With r2SCAN+rVV10, we obtain for Ba3In2Sb4 (C2/m) a real permittivity ε′ at 633 nm of 15 and an imaginary part of the dielectric function at 633 nm of 15. With r²SCAN, we obtain for Fe(N2H4)(PO4) (Pccn) an average volume of iron atoms by Bader partitioning of 7.9 Å^3, an average volume of phosphorus atoms by Bader partitioning of 2.8 Å^3, an average volume of oxygen atoms by Bader partitioning of 15.0 Å^3, an average volume of nitrogen atoms by Bader partitioning of 11.6 Å^3 and an average volume of hydrogen atoms by Bader partitioning of 2.9 Å^3. Calculations on Sr$_2$Cu$_5$Ga$_4$ (Fmmm) with r²SCAN yield a principal EFG component V$_{zz}$ at the Sr site of -4.06 ×10²¹ V/m², an asymmetry parameter of the electric field gradient at Sr of 0.96, a Sr quadrupolar coupling constant C$_Q$ (absolute value) of 30.0 MHz, a frequency of the uppermost Sr NQR line of 4.60 MHz, a principal EFG component V$_{zz}$ at the Ga site of -7.97 ×10²¹ V/m² and an asymmetry parameter of the electric field gradient at Ga of 0.31. Calculations on C$_{12}$H$_{14}$CaN$_2$O$_8$ (C2/m) with r2SCAN+rVV10 yield a hole effective mass at 4° from the a axis of 1.1 m_e, a hole eff. mass (b direction) of 1.7 m_e and a m* of holes at 4° from the normal to (001) of 10 m_e. Calculations on Y$_2$RuGa$_6$ (P$\bar{3}$m1) with r²SCAN yield a d$_{NN}$(Ru–Ga) of 2.53 Å and a d$_{NN}$(Y–Ga) of 3.04 Å. With r²SCAN, we obtain for ScAg$_2$Zn (I$\bar{4}$m2) an ε$_2$^inter(0.5 eV) of 56, an ε$_2$^inter(0.75 eV) of 37, an ε$_2$^inter(1 eV) of 34, an ε$_2$^inter(1.25 eV) of 23, an ε$_2$^inter(1.5 eV) of 16 and an ε$_2$^inter(2 eV) of 11. With r²SCAN, we obtain for Ag6InAl (P4/mmm) a cell volume per atom of 17 Å3/atom. Calculations on Co3Ga2Ge2 (Immm) with r²SCAN yield a DOS at E$_F$ of 0.38 per eV per atom. With r2SCAN+rVV10, we obtain for Cs$_2$Ac$_2$PaS$_6$ (C2/m) an effective hole mass parallel to a of 45 m_e. With r²SCAN, we obtain for CaSn(SO$_4$)$_2$ (P$\bar{3}$m1) a principal EFG component V$_{zz}$ at the S site of -1.79 ×10²¹ V/m², an asymmetry parameter of the electric field gradient at S of 0.00, a S quadrupolar coupling constant C$_Q$ (absolute value) of 3.01 MHz and a frequency of the uppermost S NQR line of 1.50 MHz. Calculations on CuAlOTe (P4/nmm) with r²SCAN yield a principal EFG component V$_{zz}$ at the Te site of 9.09 ×10²¹ V/m² and an asymmetry parameter of the electric field gradient at Te of 0.00. Calculations on PuRu3B2 (P6/mmm) with r²SCAN yield a Pu atomic magnetic moment μ(Pu) of 4.77 μ_B and a Ru atomic magnetic moment μ(Ru) of -0.33 μ_B. With r²SCAN, we obtain for Mg$_3$RhAu$_2$ (P4/mmm) a density of states at the Fermi level with spin-orbit coupling of 0.29 per eV per atom. Calculations on La3MnAlSe7 (P6_3, #173) with r2SCAN+rVV10 yield an average volume of lanthanum atoms by Bader partitioning of 21.7 Å^3, an average volume of manganese atoms by Bader partitioning of 12.0 Å^3, an average volume of aluminum atoms by Bader partitioning of 5.8 Å^3 and an average volume of selenium atoms by Bader partitioning of 32.1 Å^3. With r²SCAN, we obtain for LaMgPtAl (C2/m) a density of states at the Fermi level with spin-orbit coupling of 0.56 per eV per atom and a cohesion energy calculated with SO coupling of 4.43 eV atom⁻¹. With HSE, we obtain for CaPt$_3$Si$_2$ (C2/m) a computed bandgap energy of 0.0 eV.